Crystal  Symmetry  Case  Functional  Remark  Maximum zone-center phonon frequency (no LO-TO splitting) [cm-1]
AuCuZn2  Pmmn  -  DFT-r2SCAN  without LO-TO splitting  200
Co4AgCu  Amm2  -  EAM (force field)  without LO-TO splitting  281
Ba2LiIn7  #115  -  PET-OMAD-S (machine-learned potential)  without LO-TO splitting  273
NbHfPt2Se8  #12  -  rVV10  without LO-TO splitting  243
Rb2K2SnBi2  R-3m  -  MACE-MPA-0 (machine-learned potential)  without LO-TO splitting  175
Ba3Sr3Pb2SiGe3  C2  -  DFT-PBEsol  without LO-TO splitting  250
RbNaIrF6  P312  -  DFT-HSE06  without LO-TO splitting  616
V2CuGe  Ama2  -  SevenNet-0 (machine-learned potential)  without LO-TO splitting  292
Ti2TaW5  #131  -  EAM (force field)  without LO-TO splitting  288
C18H12N6NiS4  P-1  at 1 GPa  r2SCAN+D3(BJ)  without LO-TO splitting  3402
ordered Hf0.5Ti0.5Ir3  #225  -  SevenNet-0 (machine-learned potential)  without LO-TO splitting  150
WInO4  #65  -  MACE-MPA-0 (machine-learned potential)  doubtful: it relaxed to a cell whose proportions differ from the given one's by over 8%; without LO-TO splitting  753
SrAl2P2  #194  -  MACE-MPA-0 (machine-learned potential)  without LO-TO splitting  406
PbHgSeTe  #25  -  DFT-r2SCAN  without LO-TO splitting  135
Sn2Se3  #15  -  PET-OMat-S (machine-learned potential)  without LO-TO splitting  244
Nb3C2  #127  -  PET-MAD-S 1.6 (machine-learned potential)  without LO-TO splitting  530